Computed values

compound & space group & case & method & remark & result \\
\hline
CrIn₂TeO₈ & Cmmm, no. 65 & nitrogen atom occupying an oxygen lattice site (next to 1 Cr), 1 in 16 & r²SCAN+rVV10 & - & net spin moment of the cell 3 μB; largest spin moment on one atom 1.822 μB \\
V₂WNbS₈ & Imm2, no. 44 & chlorine atom occupying a sulfur lattice site (site 2 of 4), 1 in 16 & r²SCAN+D3(BJ) & - & substitution energy -0.4 eV \\
K2Na2SSe & P4mm & As substituting for S, 1 in 4 & r²SCAN+rVV10 & doubtful: differences from other cells or methods may come from unequal k-meshes, smearings or other settings & largest spin moment on one atom 0.561 μB \\
(010)-oriented IrV₂WO₈ surface & Imm2, no. 44 & 9.9 Å film & r2SCAN & - & computed band gap 0.0 eV \\